DFT results

Formula & Space group & Case & Functional & Remark & Result \\
\hline
RuGe & P6/mmm & keeping the FeGe lattice & WC & - & magnetization M 0.15 μB per atom \\
Mg3BN3 & P63/m & - & r²SCAN & doubtful & c-axis κ$_{lat}$ at room temperature 13.86 W m-1 K-1 \\
Au$_3$LaB & Pm$\bar{3}$m & - & PET-OMAD-S (machine-learned potential) & - & longitudinal acoustic velocity (polycrystalline average) 3.357 km s⁻¹; v$_t$ (polycrystal) 1.355 km s⁻¹; Debye characteristic temperature from elastic data 172.2 K \\
As2Se3 & Pnma & on the lattice of As2S3 & r2SCAN+D3(BJ) & without LO-TO splitting & highest Γ-point phonon frequency 286 1/cm \\